compound, system, method, remark, relative enthalpy at 298 K (vs. separated reactants) [kJ mol⁻¹]
intermediate species formed as RhF₆ and HI undergo gas-phase protonolysis to RhF₅I and HF, "quartet, whose only reacting bonds are the old Rh-F and the new H-F", PW6B95-D3(BJ)//ωB97X-D3(BJ), not checked against measurements, -242.2
product complex of the gas-phase ligand exchange Cu(iPr-amd) + Zn(C2H5)2 → Cu(C2H5) + Zn(iPr-amd)(C2H5), "singlet; iPr-amd: N,N'-diisopropylacetamidinate", ωB97M-V//ωB97X-D3(BJ), not checked against measurements, -182.2
intermediate of the gas-phase ligand exchange Rh(C2H4)2Cp + Al(CH3)3 → Rh(C2H4)2(CH3) + Al(CH3)2Cp, "singlet, with both the old and the new bonds", r2SCAN-D4//ωB97X-D3(BJ), not checked against measurements, 23.7
product-complex minimum on the gas-phase potential energy surface for WCl₅ + Si(NH₂)₃ → WCl₄ + SiCl(NH₂)₃, "triplet; second reactant: a molecular model of a K centre, which is a threefold Si with an unpaired electron; surface modeled: silicon nitride", ωB97M-V//ωB97X-D3(BJ), not checked against measurements; strong spin-orbit coupling is left out, -373.5
product complex (PC) for the ligand exchange NbI₅(g) + AlCl₃(g) → NbClI₄(g) + AlCl₂I(g), singlet, PW6B95-D3(BJ)//ωB97X-D3(BJ), not checked against measurements, -100.8
gas-phase complex formed between Al(CH₃)₃ and cyclic OSiH₂OSiH₂ before they react to yield Al(OSiH₂OSiH₂CH₃)(CH₃)₂, singlet; second reactant: a molecular model of a siloxane ring of two Si; surface modeled: silica, ωB97M-V//ωB97X-D3(BJ), not checked against measurements, -79.5
pre-reaction complex of the gas-phase protolysis CuCl + H₂O₂ → Cu(OOH) + HCl, singlet, ωB97M-V//ωB97X-D3(BJ), not checked against measurements, -93.3
intermediate in the oxidative addition reaction IrCl(CO)₂ + H₂ → IrH₂Cl(CO)₂ in the gas phase, "singlet, with both the old and the new bonds", r2SCAN-D4//ωB97X-D3(BJ), not checked against measurements, -33.2
an intermediate of the gas-phase ligand exchange B(CH3)3 + BH3 → BH(CH3)2 + BH2CH3, "singlet, with both the old and the new bonds", ωB97M-V//ωB97X-D3(BJ), not checked against measurements, -72.5
product complex (PC) for the ligand exchange MoO₂Cl₂(g) + AlH(CH₃)₂(g) → MoH(O)₂Cl(g) + Al(CH₃)₂Cl(g), singlet, PBE0-D3(BJ)//ωB97X-D3(BJ), not checked against measurements, -153.9
reactant complex of the gas-phase protolysis CuCl + (CH3)3CNH2 → Cu((CH3)3CNH) + HCl, singlet, PBE0-D3(BJ)//ωB97X-D3(BJ), not checked against measurements, -183.0
the reactant complex of the gas-phase abstraction Ir(EtCp)(chd) + OH → Ir(cyclo[CH2CHCHCHCHCH])(EtCp) + H2O, "doublet; chd: 1,3-cyclohexadiene", PBE0-D3(BJ)//ωB97X-D3(BJ), not checked against measurements, -110.4
reactant complex of the gas-phase oxidative addition Ir(acac)(CO) + H2 → IrH2(acac)(CO), singlet; acac: acetylacetonate, PW6B95-D3(BJ)//ωB97X-D3(BJ), not checked against measurements, -1.9
product complex (PC) for the ligand exchange RuF₅(g) + AlCl₃(g) → RuClF₄(g) + AlCl₂F(g), quartet, ωB97M-V//ωB97X-D3(BJ), not checked against measurements; spin-contaminated, -261.6
intermediate in the Pt(SiH₃)Cl(CO)₂ + HCl channel of the gas-phase PtCl₂(CO)₂ + SiH₄ reaction, "singlet, whose only reacting bonds are the old Pt-Cl and the new Pt-Si", PW6B95-D3(BJ)//ωB97X-D3(BJ), not checked against measurements, 46.3
entrance-channel complex of the gas-phase CoCl₂ + HCl → CoHCl₃ oxidative addition, quartet, PBE0-D3(BJ)//ωB97X-D3(BJ), not checked against measurements, -36.0